DFT results

We ran MACE-MPA-0 (machine-learned potential) on ordered AlP₀.₅As₀.₅ (space group R-3m, rhombohedral) and found that its lowest zone-center optical phonon frequency (negative if imaginary) is 113.8 1/cm. When Sc₄InAlN₆ (scandium indium aluminum nitride) (space group C2/m, monoclinic) is calculated with PET-OMat-S (machine-learned potential), the isotropic shear modulus μ (Hill approximation) is 121.2 GPa, the aggregate Young's modulus Y (VRH) is 300.5 GPa, the Hill-averaged Poisson ratio is 0.239, the polycrystalline longitudinal elastic wave velocity v_l is 8.435 km/s, the speed of sound (shear waves, polycrystal) is 4.937 km/s and the θ_D from elastic constants is 726.5 K. We ran r2SCAN on NbSeTe (space group P-3m1, trigonal) (remark: doubtful: it includes the strain energy of another functional's geometry) and found that its ΔE_f is -0.73 eV/atom. We ran LDA on B2NP (space group P-6m2) and found that its ΔE_f is 0.09 eV/atom.